DFT results

compound	space group	theory	result
BaSeF	C2/m, no. 12	r²SCAN+rVV10 shifted to the HSE06 gap	refractive index n<sub>b</sub> at 589 nm 1.98; index of refraction at 589 nm for light polarized 25° from the c-axis 2.02; refractive index n at 39° from [100] (λ = 589 nm) 2.24
K<sub>3</sub>Sc<sub>3</sub>TcO<sub>8</sub>	R-3m, no. 166	DFT-r2SCAN	ΔE<sub>hull</sub> 0.0 meV/atom; cohesive energy of the solid 5.70 eV atom⁻¹; crystal density 3.71 g/cm3